Calculated properties

TlTaNiS3 (Cmcm) by r2SCAN+rVV10 → formation energy from the elements -0.85 eV per atom
yttrium rhodium tin silicide (Y3Rh9Sn3Si2) (P-62m, no. 189) by r2SCAN → formation energy from the elements -0.93 eV per atom
manganese iron oxide (Mn2FeO6) (P3, no. 143) by r2SCAN+U → formation energy from the elements -1.60 eV per atom
rhenium iron silicide (ReFe3Si2) (P-3m1, no. 164) by r2SCAN → formation energy from the elements -0.18 eV per atom
Zr2N2S (P63/mmc, no. 194) by PBE → formation energy from the elements -1.71 eV per atom
iron molybdenum oxide (FeMo2O4) (C2/m, no. 12) by r2SCAN+U → formation energy from the elements -1.72 eV per atom
barium lutetium zinc oxide (BaLu2ZnO5) (P4/mbm, no. 127) by r2SCAN → formation energy from the elements -3.03 eV per atom
cesium gold scandium bromide (Cs2AuScBr6) (I4/mmm, no. 139), without spin polarization by r2SCAN+rVV10 → formation energy from the elements -1.61 eV per atom
barium zirconium fluoride (BaZrF6) (R-3m, no. 166) by r2SCAN → formation energy from the elements -4.13 eV per atom
tungsten beryllium boride (WBeB2) (Pnma, no. 62) by r2SCAN → formation energy from the elements -0.17 eV per atom
thortveitite-type Sc2Si2O7 by r2SCAN → formation energy from the elements -3.44 eV per atom
Be7O6F2 (Cm, no. 8) by r2SCAN → formation energy from the elements -3.03 eV per atom
lithium calcium aluminum fluoride (LiCaAlF6) (P312, no. 149) by HSE06 → formation energy from the elements -3.64 eV per atom
potassium magnesium manganese fluoride (K2MgMnF6) (P4/mmm, no. 123) by r2SCAN+U → formation energy from the elements -3.31 eV per atom
TlIn(CN2)2 (I-42d, no. 122) by r2SCAN+rVV10 → formation energy from the elements 0.05 eV per atom
RbAlSiO4 (Pna21, no. 33) by PBE0 → formation energy from the elements -2.91 eV per atom